Computed values

half-Heusler ZrNiGe, (210) facet, spin-unpolarized
functional: r²SCAN
remark: may be polar
surface energy per unit area: 2.4 J/m^2

MgAl3 (space group Pm-3m)
functional: r²SCAN
r2SCAN electron-phonon resistivity at 300 K in the lowest-resistivity direction: 3.93 micro-ohm cm
resistivity anisotropy ρ<sub>max</sub>/ρ<sub>min</sub> (r2SCAN): 1.00
phonon-limited resistivity at 77 K from the Ziman formula (r2SCAN): 0.39 micro-ohm cm
phonon-limited temperature coefficient of resistivity α (r2SCAN, 300 K): 0.392 % per K
Drude mean free time of electrons at 300 K from the r2SCAN functional: 13.2 fs
unscreened plasma frequency ω<sub>p</sub> from the r²SCAN functional: 9.69 eV

Ba<sub>2</sub>SiSb<sub>2</sub>As<sub>2</sub> (space group No. 43)
functional: HSE
calculated E<sub>g</sub>: 0.7 eV

Sr3NdO4 (space group Pm-3m)
functional: r2SCAN+rVV10, from the optical spectrum
Drude plasma frequency: 3.90 eV